Simulation summary

Crystal, Case, Functional, Remark, Result
amorphous InGaZnO4, "H atom (neighbours Zn at 1.75 Å (which has 3 O), In at 2.01 Å (4 O); nearest O at 2.70 and 2.78 Å) at an O vacancy holding one H (charge +1; as H on metal; the missing O was bonded to 1 In and 2 Zn; nearest metals Zn at 2.0 Å, In at 2.1 Å, Zn at 2.3 Å, Ga at 2.8 Å and Ga at 3.0 Å)", DFT (r2SCAN), "such values missed their lab check, which had only other elements; a learned potential made the glass", quadrupole coupling C_Q of ²H 0.049 MHz; field-gradient asymmetry η 0.16
low quartz (SiO2), "Li–vacancy complex (Li(i)–Va(Si)), charge -2, spin 1/2, about C1 symmetry, nucleus: O with 2 Si at 1.60 to 1.65 Å, 4.83 Å from the atom with the most spin", hybrid DFT (HSE06), "HSE06, which gave the structure, may spread the hole too far", net p spin on the atom (in its PAW sphere) 0.009 electrons